With r²SCAN+U, we obtain for Mg2FeO4 (space group Cmmm) a volume of 10.2 Å3/atom.
With DFT-HSE06, we obtain for proustite (Ag3AsS3) a total magnetic moment per atom of 0.00 μB/atom.
Calculations on Sn4SbSe7 (space group Cm) with r²SCAN+rVV10 yield a volume of 26.9 Å3/atom.
With DFT-r2SCAN, we obtain for Tl2PtF6 (space group P-3m1) a density ρ of 8.13 g/cm^3 and an E_coh of 3.54 eV/atom.